A Ga-on-Si substitution in La2Si3O9 [P63/m] (site fraction 1/6) was studied in DFT (LDA), where its a equals 6.659 angstrom, its cell length c equals 10.11 angstrom, its avg. dopant–NN distance (4 neighbors) equals 1.828 angstrom and its change in cell volume per atom equals 0.160 %.
Within DFT (r2SCAN), Al3B5As8 [Cm] is found to have an a of 12.71 angstrom, a b-axis length of 3.581 angstrom, a cell length c of 12.22 angstrom and a cell angle beta (conventional cell) of 91.45 °.